Computed values

formula, space group, case, functional, remark, ¹¹⁵In isotropic hyperfine constant [MHz], b(¹¹⁵In) (A∥ = a + 2b) [MHz]
InGaZnO4, P2/m, "Hf on In's site next to a vacancy of In, Ga and Zn ordered in rows, charge -1, spin 1/2, on the In site with 6 O at a mean 2.19 Å and the In site with 6 O at a mean 2.19 Å, about C1 symmetry, nucleus: In with 6 O at 2.09 to 2.27 Å, 2.23 Å from the atom with the most spin", hybrid DFT (HSE06), the isotropic part lacks core polarization, -75.1, -2.13
bixbyite In2O3, Ia-3, "Y on In's site, charge +1, spin 1/2, on the In site with 6 O at a mean 2.19 Å, about C2 symmetry, nucleus: In with 6 O at 2.16 to 2.24 Å, 2.24 Å from the atom with the most spin, mean of 2 alike", r²SCAN on HSE06 geometries, the isotropic part lacks core polarization, -53.6, -1.16
silicon, -, "O_i-In_Si, charge 0, spin 1/2, about Cs symmetry, nucleus: In with 4 Si at 2.51 to 2.65 Å, part of the defect, 2.65 Å from the atom with the most spin", DD-PBE0 on HSE06 geometries, the isotropic part lacks core polarization, -131, 83.8
indium phosphide, -, "v_P, charge +2, spin 1/2, about C3v symmetry, nucleus: In with 3 P at 2.51 Å, 4.64 Å from the atom with the most spin", PBEsol on HSE06 geometries, this charge is never the stable one; the isotropic part lacks core polarization, 44.1, 33.1